[GW (G0W0@HSE06)] Hg₃TeS₂ (#9): computed E_gap = 0.16 eV
[HSE] CuTlAsBr₆ (#5): computed E_gap = 1.46 eV
[HSE] Au₂LiF₈ (#12): computed E_gap = 1.01 eV
[HSE] MnBaLiS₃ (#11): computed E_gap = 1.19 eV